Simulation summary

Formula & Symmetry & Method & Density of states within about 0.4 eV of the Fermi level [states/eV per atom] \\
\hline
Ti3Ta3Al2C4 & P3m1 & DFT (LDA) & 0.320 \\